transition-state theory on rev-vdW-DF2//r²SCAN+rVV10 gives the reaction [C6H4N3]* + RuO4 → [C6H4N3]O2RuO2* at a full inhibitor layer of benzotriazole (bound by benzotriazole + OH* → C6H4N3* + H2O; 2.1 per nm²) on non-crystalline SiO2 with 4.1 surface OH groups per square nanometer (surface cell area 1.45 nm², p = 10 Pa) (remark: not checked against measurements; one patch of a glass that a learned potential made; the slab has a lower form; with estimated vibrations) an Arrhenius activation energy Ea with the adsorbed state as initial state, T = 250 °C of 0.62 eV, a log k (base 10, k in s⁻¹) for the surface reaction from the adsorbed state at 250 °C of 6.1, a log10(k_−1/s⁻¹) for the reverse step at 250 °C of 4.8 and a lg(rf / s⁻¹) per site, reverse reaction excluded, T = 250 °C of -1.3.